At the r2SCAN meta-GGA level, a Zn atom (bonded to 4 O; 2.48 Å from the defect) at interstitial H (charge +1; as a hydroxyl; nearest metals Zn at 2.4 Å, Zn at 2.5 Å, Zn at 2.7 Å, In at 3.1 Å and Ga at 3.4 Å) in low-density non-crystalline InGaZnO4 (mass density 5.53 g/cm³) (remark: such values missed their lab check; a learned potential made the glass; includes a lasting rearrangement of the glass) shows a QCC C_Q for Zn-67 of 17.4 MHz and a η_Q of 0.35.